Computed values

ordered Mg$_{0.5}$Cd$_{0.25}$Zn$_{0.25}$Se in #8
functional: r²SCAN
mean distance from the Se site to its 4 nearest neighbours: 2.567 Å

ZnCd$_2$Al$_3$Bi$_3$Se$_3$ in #8
functional: r²SCAN
mean distance from the Se site to its 4 nearest neighbours: 2.620 Å